Simulation summary

At the DD-r²SCAN level, a Li dopant on a Ga site adjacent to a Mn dopant on a Ga site in wurtzite gallium mononitride (energetically preferred configuration in each charge state) (remark: not checked against measurements) shows a trace of the relaxation volume tensor for q = -1, E$_{F}$ at the VBM of 0.8 Å³, a trace of the relaxation volume tensor for q = -1, E$_{F}$ at the CBM of -5.3 Å³, a dE_f/dε_∥ ((001) biaxial strain, tension positive, charge state -1, E$_{F}$ = E$_{VBM}$) of -42 meV/%, a lowest slope of formation energy vs. tensile strain among defect orientations, uniaxial stress along [100], charge -1, Fermi level at the valence band maximum of -44 meV/% and a strain coefficient of the formation energy (tension positive) for uniaxial loading along [100] with free lateral relaxation, most positive over orientations, charge -1, Fermi level at E$_{V}$ of 1 meV/%. According to DD-r²SCAN, the Ta interstitial in α-aluminum(III) oxide (energetically preferred configuration in each charge state) (remark: the same atoms are lower as another defect; a doubtful state; not checked against measurements) has a trace of the relaxation volume tensor for q = +4, E$_{F}$ at the VBM of 24.7 Å³ and a trace of the relaxation volume tensor for q = +4, E$_{F}$ at the CBM of 56.9 Å³. At the HSE06 level, a N dopant on a S site adjacent to a S vacancy defect in sphalerite (zinc monosulfide) (lowest-energy structure on the migration pathway) (remark: not checked against measurements) shows a trace of the relaxation volume tensor for q = +1, E$_{F}$ at the VBM of -1.7 Å³ and a trace of the relaxation volume tensor for q = +1, E$_{F}$ at the CBM of 8.4 Å³. According to r2SCAN, P trapped at a vacancy of Si in MoSi2 (space group I4/mmm) (P next to 5 Mo and 9 Si) (remark: rough, from a coarse k-mesh) has a V$_{rel}$ of -0.7 Å³.